Computed values

* the gas-phase ligand exchange ReCl5 + SiH3N(CH3)2 → Re(N(CH3)2)Cl4 + SiH3Cl: PBE0-D3(BJ)//ωB97X-D3(BJ) (remark: not checked against measurements; strong spin-orbit coupling is left out) enthalpy of reaction at 298 K -100.9 kJ mol⁻¹
* protonolysis reaction TaBr2F3(g) + HF(g) → TaBrF4(g) + HBr(g): r2SCAN-D4//ωB97X-D3(BJ) (remark: the same calculation in ωB97M-V missed its lab check on transition metals' reaction enthalpies) enthalpy of reaction at 298 K -37.6 kJ mol⁻¹